[r²SCAN+U] SrFe2O4 (space group #11), calculated at 300 K: 50% quantile of the κL-weighted phonon frequency distribution for a 100 nm grain size = 90 cm⁻¹, 90% quantile of the κL-weighted phonon frequency distribution for a 100 nm grain size = 239 cm⁻¹
[r²SCAN+rVV10] Ba2TiS4 (space group #62), calculated at 300 K: 50% quantile of the κL-weighted phonon frequency distribution for a 100 nm grain size = 44 cm⁻¹, 90% quantile of the κL-weighted phonon frequency distribution for a 100 nm grain size = 190 cm⁻¹
[r²SCAN+U] CsTiF4 (space group #129), calculated at 300 K: 50% quantile of the κL-weighted phonon frequency distribution for a 100 nm grain size = 254 cm⁻¹, 90% quantile of the κL-weighted phonon frequency distribution for a 100 nm grain size = 389 cm⁻¹
[r²SCAN+rVV10] Sr5TeSe4 (space group #87), calculated at 300 K: 50% quantile of the κL-weighted phonon frequency distribution for a 100 nm grain size = 72 cm⁻¹, 90% quantile of the κL-weighted phonon frequency distribution for a 100 nm grain size = 113 cm⁻¹
[r2SCAN] Zr2Te (space group Pnma), at 600 K: 50% quantile of the κL-weighted phonon frequency distribution for a 100 nm grain size = 60 cm⁻¹, 90% quantile of the κL-weighted phonon frequency distribution for a 100 nm grain size = 127 cm⁻¹
[r²SCAN+rVV10] Tl2GeO3 (space group #36), calculated at 300 K: 50% quantile of the κL-weighted phonon frequency distribution for a 100 nm grain size = 33 cm⁻¹, 90% quantile of the κL-weighted phonon frequency distribution for a 100 nm grain size = 276 cm⁻¹
[r2SCAN] GaAl4P5 (space group Imm2), at 300 K: 50% quantile of the κL-weighted phonon frequency distribution for a 100 nm grain size = 129 cm⁻¹, 90% quantile of the κL-weighted phonon frequency distribution for a 100 nm grain size = 234 cm⁻¹
[r²SCAN+rVV10] BaSrMgS3 (space group Pnma), at 300 K: 50% quantile of the κL-weighted phonon frequency distribution for a 100 nm grain size = 53 cm⁻¹, 90% quantile of the κL-weighted phonon frequency distribution for a 100 nm grain size = 181 cm⁻¹
[r2SCAN] La6Sb4O12Te3 (space group #227), calculated at 300 K: 50% quantile of the κL-weighted phonon frequency distribution for a 100 nm grain size = 36 cm⁻¹, 90% quantile of the κL-weighted phonon frequency distribution for a 100 nm grain size = 126 cm⁻¹
[r2SCAN] Ba3Cr2S6 (space group #167), calculated at 600 K: 50% quantile of the κL-weighted phonon frequency distribution for a 100 nm grain size = 53 cm⁻¹, 90% quantile of the κL-weighted phonon frequency distribution for a 100 nm grain size = 201 cm⁻¹
[r2SCAN] Ba2Zr3O8 (space group #12), calculated at 300 K: 50% quantile of the κL-weighted phonon frequency distribution for a 100 nm grain size = 62 cm⁻¹, 90% quantile of the κL-weighted phonon frequency distribution for a 100 nm grain size = 225 cm⁻¹
[r2SCAN] Cs2Li3GaO4 (space group #72), calculated at 300 K: 50% quantile of the κL-weighted phonon frequency distribution for a 100 nm grain size = 77 cm⁻¹, 90% quantile of the κL-weighted phonon frequency distribution for a 100 nm grain size = 259 cm⁻¹
[r2SCAN] CuIn3P2S2 (space group #115), calculated at 300 K: 50% quantile of the κL-weighted phonon frequency distribution for a 100 nm grain size = 55 cm⁻¹, 90% quantile of the κL-weighted phonon frequency distribution for a 100 nm grain size = 102 cm⁻¹
[r²SCAN+rVV10] Ag2InAlSe4 (space group #82), calculated at 300 K: 50% quantile of the κL-weighted phonon frequency distribution for a 100 nm grain size = 35 cm⁻¹, 90% quantile of the κL-weighted phonon frequency distribution for a 100 nm grain size = 92 cm⁻¹
[r²SCAN+rVV10] KNdS2 (space group #166), calculated at 600 K: 50% quantile of the κL-weighted phonon frequency distribution for a 100 nm grain size = 73 cm⁻¹, 90% quantile of the κL-weighted phonon frequency distribution for a 100 nm grain size = 130 cm⁻¹
[r²SCAN+rVV10] AgCuAl2Te4 (space group I-42m), at 300 K: 50% quantile of the κL-weighted phonon frequency distribution for a 100 nm grain size = 54 cm⁻¹, 90% quantile of the κL-weighted phonon frequency distribution for a 100 nm grain size = 119 cm⁻¹